First-principles data

transition-state theory on ωB97M(2)//PBE0-D3(BJ) gives the gas-phase reaction PH2Ph → PH + C6H6 (remark: not checked against measurements; a structure keeps a stray imaginary mode; the products need a change of spin) a common logarithm of the unimolecular rate coefficient in the high-pressure limit (s⁻¹), 200 °C of -16.0, a common logarithm of the unimolecular rate coefficient in the high-pressure limit (s⁻¹), 300 °C of -10.8 and a common logarithm of the unimolecular rate coefficient in the high-pressure limit (s⁻¹), 400 °C of -7.2.
transition-state theory on ωB97M(2)//PBE0-D3(BJ) predicts that the gas-phase reaction Hf(MeCp)(NMe2)3 → Hf(MeCp)H(NMe2)2 + MeN=CH2 (remark: not checked against measurements) has a common logarithm of the unimolecular rate coefficient in the high-pressure limit (s⁻¹), 200 °C of -9.1, a common logarithm of the unimolecular rate coefficient in the high-pressure limit (s⁻¹), 300 °C of -5.3 and a common logarithm of the unimolecular rate coefficient in the high-pressure limit (s⁻¹), 400 °C of -2.6.
transition-state theory on ωB97M-V//PBE0-D3(BJ) gives the gas-phase reaction Ge(nBu)Cl3 → GeHCl3 + C4H8 (C4H8: 1-butene) (remark: not checked against measurements) a common logarithm of the unimolecular rate coefficient in the high-pressure limit (s⁻¹), 200 °C of -23.0, a common logarithm of the unimolecular rate coefficient in the high-pressure limit (s⁻¹), 300 °C of -16.7 and a common logarithm of the unimolecular rate coefficient in the high-pressure limit (s⁻¹), 400 °C of -12.2.
transition-state theory on ωB97M(2)//PBE0-D3(BJ) gives the gas-phase reaction PH2(tBu) → PH3 + Me2C=CH2 (remark: not checked against measurements) a common logarithm of the unimolecular rate coefficient in the high-pressure limit (s⁻¹), 200 °C of -18.3, a common logarithm of the unimolecular rate coefficient in the high-pressure limit (s⁻¹), 300 °C of -12.6 and a common logarithm of the unimolecular rate coefficient in the high-pressure limit (s⁻¹), 400 °C of -8.6.
transition-state theory on r2SCAN-D4//PBE0-D3(BJ) gives the gas-phase reaction PH2(NEtMe) → PH + HNEtMe (remark: not checked against measurements; the products need a change of spin) a common logarithm of the unimolecular rate coefficient in the high-pressure limit (s⁻¹), 200 °C of -9.2, a common logarithm of the unimolecular rate coefficient in the high-pressure limit (s⁻¹), 300 °C of -5.2 and a common logarithm of the unimolecular rate coefficient in the high-pressure limit (s⁻¹), 400 °C of -2.5.
transition-state theory on PBE0-D3(BJ) gives the gas-phase reaction B(OiPr)3 → B(OH)(OiPr)2 + propene (remark: not checked against measurements) a common logarithm of the unimolecular rate coefficient in the high-pressure limit (s⁻¹), 200 °C of -14.3, a common logarithm of the unimolecular rate coefficient in the high-pressure limit (s⁻¹), 300 °C of -9.3 and a common logarithm of the unimolecular rate coefficient in the high-pressure limit (s⁻¹), 400 °C of -5.8.
transition-state theory on r2SCAN-D4//PBE0-D3(BJ) predicts that the gas-phase reaction TiCl3(NHiPr) → TiCl3(NH2) + propene (remark: not checked against measurements) has a common logarithm of the unimolecular rate coefficient in the high-pressure limit (s⁻¹), 200 °C of -14.2, a common logarithm of the unimolecular rate coefficient in the high-pressure limit (s⁻¹), 300 °C of -9.2 and a common logarithm of the unimolecular rate coefficient in the high-pressure limit (s⁻¹), 400 °C of -5.6.
transition-state theory on CCSD(T)//PBE0-D3(BJ) gives the gas-phase reaction Ge(iPr)Cl3 → GeHCl3 + propene (remark: not checked against measurements) a common logarithm of the unimolecular rate coefficient in the high-pressure limit (s⁻¹), 200 °C of -27.6, a common logarithm of the unimolecular rate coefficient in the high-pressure limit (s⁻¹), 300 °C of -20.5 and a common logarithm of the unimolecular rate coefficient in the high-pressure limit (s⁻¹), 400 °C of -15.4.
transition-state theory on ωB97M(2)//PBE0-D3(BJ) predicts that the gas-phase reaction GaH2(OiPr) → GaH + iPrOH (remark: not checked against measurements) has a common logarithm of the unimolecular rate coefficient in the high-pressure limit (s⁻¹), 200 °C of -13.0, a common logarithm of the unimolecular rate coefficient in the high-pressure limit (s⁻¹), 300 °C of -8.3 and a common logarithm of the unimolecular rate coefficient in the high-pressure limit (s⁻¹), 400 °C of -5.1.
transition-state theory on CCSD(T)//PBE0-D3(BJ) gives the gas-phase reaction ZrCl3(NHiPr) → ZrHCl3 + HN=CMe2 (remark: not checked against measurements; the saddle lies below the separated products) a common logarithm of the unimolecular rate coefficient in the high-pressure limit (s⁻¹), 200 °C of -4.9, a common logarithm of the unimolecular rate coefficient in the high-pressure limit (s⁻¹), 300 °C of -1.0 and a common logarithm of the unimolecular rate coefficient in the high-pressure limit (s⁻¹), 400 °C of 1.2.
transition-state theory on ωB97M(2)//PBE0-D3(BJ) gives the gas-phase reaction SbH2(OH) → SbH + H2O (remark: not checked against measurements; the products need a change of spin) a common logarithm of the unimolecular rate coefficient in the high-pressure limit (s⁻¹), 200 °C of -9.4, a common logarithm of the unimolecular rate coefficient in the high-pressure limit (s⁻¹), 300 °C of -5.4 and a common logarithm of the unimolecular rate coefficient in the high-pressure limit (s⁻¹), 400 °C of -2.6.
transition-state theory on PBE0-D3(BJ) predicts that the gas-phase reaction Zn(vinyl)Cl → ZnHCl + C2H2 (remark: not checked against measurements) has a common logarithm of the unimolecular rate coefficient in the high-pressure limit (s⁻¹), 200 °C of -15.5, a common logarithm of the unimolecular rate coefficient in the high-pressure limit (s⁻¹), 300 °C of -10.4 and a common logarithm of the unimolecular rate coefficient in the high-pressure limit (s⁻¹), 400 °C of -6.8.
transition-state theory on PBE0-D3(BJ) gives the gas-phase reaction SnMe3(NEt2) → SnMe3(NHEt) + C2H4 (remark: not checked against measurements) a common logarithm of the unimolecular rate coefficient in the high-pressure limit (s⁻¹), 200 °C of -13.8, a common logarithm of the unimolecular rate coefficient in the high-pressure limit (s⁻¹), 300 °C of -9.0 and a common logarithm of the unimolecular rate coefficient in the high-pressure limit (s⁻¹), 400 °C of -5.7.
transition-state theory on PBE0-D3(BJ) gives the gas-phase reaction Hf(MeCp)2Me(OMe) → Hf(MeCp)2HMe + HCHO (remark: not checked against measurements; the saddle lies below the separated products) a common logarithm of the unimolecular rate coefficient in the high-pressure limit (s⁻¹), 200 °C of -13.7, a common logarithm of the unimolecular rate coefficient in the high-pressure limit (s⁻¹), 300 °C of -9.1 and a common logarithm of the unimolecular rate coefficient in the high-pressure limit (s⁻¹), 400 °C of -5.8.
transition-state theory on PBE0-D3(BJ) predicts that the gas-phase reaction BiH2(iBu) → BiH + isobutane (remark: not checked against measurements; the products need a change of spin) has a common logarithm of the unimolecular rate coefficient in the high-pressure limit (s⁻¹), 200 °C of -2.5, a common logarithm of the unimolecular rate coefficient in the high-pressure limit (s⁻¹), 300 °C of 0.3 and a common logarithm of the unimolecular rate coefficient in the high-pressure limit (s⁻¹), 400 °C of 2.3.
transition-state theory on ωB97M-V//PBE0-D3(BJ) gives the gas-phase reaction SnMe3(nBu) → SnHMe3 + C4H8 (C4H8: 1-butene) (remark: not checked against measurements) a common logarithm of the unimolecular rate coefficient in the high-pressure limit (s⁻¹), 200 °C of -21.7, a common logarithm of the unimolecular rate coefficient in the high-pressure limit (s⁻¹), 300 °C of -15.6 and a common logarithm of the unimolecular rate coefficient in the high-pressure limit (s⁻¹), 400 °C of -11.2.